Computed values

CsRbLi<sub>2</sub>SnSe<sub>4</sub> (P2, No. 3); DFT (PBEsol); bulk modulus 15 GPa
LaPt<sub>4</sub>Zn<sub>2</sub> (I4/mmm, No. 139); DFT (PBEsol); bulk modulus 162 GPa
Mg<sub>3</sub>Cu<sub>2</sub>Tl (P4/mmm, No. 123); PET-OMAD-S (machine-learned potential); bulk modulus 52 GPa
BaAgSbSe<sub>3</sub> (P2<sub>1</sub>/m, No. 11); SevenNet-l3i5 (machine-learned potential); bulk modulus 32 GPa
ScInTe<sub>2</sub> (R-3m, No. 166); DFT (PBEsol); bulk modulus 38 GPa
zircon-type hafnium(IV) silicate; r2SCAN meta-GGA; bulk modulus 244 GPa
Lu<sub>2</sub>HfN<sub>3</sub> (P-3m1, No. 164); HSE06 hybrid DFT; bulk modulus 218 GPa
rhombohedral CsLi2RhCl6 (R-3); MACE-MPA-0 (machine-learned potential); bulk modulus 17 GPa